Q: What does r2SCAN give for migration of the Re interstitial in W2C (space group P-31m, no. 162)?
A: The q_Bader(Re) at the transition state is -0.12 e, the m_Re at the TS is 0 μ_B, the relaxation volume at the saddle point is 17.2 Å3, the shortest Re–C separation in the transition-state geometry is 2.20 Å and the shortest Re–W separation in the transition-state geometry is 2.38 Å.